Calculated properties

Formula	Space group	System	Theory	Result
Be1 Cd4 Se2 Te3	No. 8	-1% uniaxial strain parallel to [001]	DFT-r2SCAN	longest Cd bond length in the first coordination shell 2.834 angstrom; mean transverse normal strain 0.397 %
wurtzite SiGe	P63mc	+2% uniaxial strain along [1-100], other dimensions held	GFN1-xTB (tight binding)	strain energy E_s 3.692 meV per atom; stress along the uniaxial loading direction (positive for tension) 2.504 GPa